First-principles data

## ordered HfIn0.5Al0.5 [I-4m2, tetragonal]
HSE06 results
remark: doubtful: it includes the strain energy of another functional's geometry
formation energy: -0.30 eV/atom

## intermetallic AlPt [P4/mmm, tetragonal]
optB86b-vdW results
density of states within about 0.4 eV of the Fermi level: 0.344 states/eV per atom

## Mg3BN3 [P4/mmm, tetragonal]
HSE06 results
computed smallest direct gap: 1.593 eV

## FeNi2HgN [P4/mmm]
r2SCAN results
volume: 11.7 Å³/atom

## ordered Si0.5Sn0.25Ge0.25 [Cc, monoclinic], +1% uniaxial strain along [001]
LDA results
energy relative to the unstrained cell: 0.932 meV/atom
uniaxial stress, positive in tension: 1.300 GPa

## barium scandium zirconium oxide Ba3Sc2ZrO9 [P-3m1, trigonal], +4.5% biaxial strain in the (11-20) plane
PBEsol results
lowest optical phonon at the zone centre (negative if imaginary): 57.49 cm⁻¹

## ordered ZnS0.2Te0.8 [R3m, rhombohedral], +1.12% shear strain between [11-20] and [0001]
HSE06 results
lowest optical phonon at the zone centre (negative if imaginary): 31.80 cm⁻¹

## Ag2CuAuGa8 [I4/mmm]
HSE06 results
volume: 18.7 Å³/atom

## intermetallic ZnLa2 [P4/mmm, tetragonal]
PBEsol results
bulk modulus: 37 GPa

## B3 BeTe, +1% uniaxial strain along [001]
GFN1-xTB (tight binding) results
volume: 21.5 Å³/atom

## intermetallic CoAuCu [P3m1, trigonal], +3% biaxial strain in the (11-20) plane, other dimensions held
LDA results
density of states within about 0.2 eV of the Fermi level: 1.103 states/eV per atom
mean Fermi velocity: 3.052 10⁵ m/s
spin polarisation near the Fermi level: -70.61 %
largest spin moment on one atom: 1.711 μB

## lutetium silver oxide LuAgO2 [P6_3/mmc, hexagonal]
WC results
computed smallest direct gap: 2.238 eV

## PtZn3 [P4/mmm]
PET-OMAD-S (machine-learned potential) results
remark: doubtful: it relaxed to a cell whose proportions differ from the given one's by over 8%
volume: 14.1 Å³/atom

## Pb2AsI [R3m, rhombohedral]
r2SCAN results
density: 7.546 g/cm³
mean distance to the nearest neighbour: 3.070 Å
lattice constant a: 4.376 Å
lattice constant c: 24.53 Å
mean distance from the Pb site to its 3 nearest neighbours: 2.985 Å

## V [Im-3m]
PBEsol results
phonon-limited resistivity at 300 K: 24.1 μΩ cm
measured: resistivity 19.6 μΩ cm (bcc, 293 K)

## magnesium cadmium mercury selenide MgCd2HgSe4 [I-42m, tetragonal]
r2SCAN results
remark: without LO-TO splitting
highest zone-center phonon frequency: 282 cm-1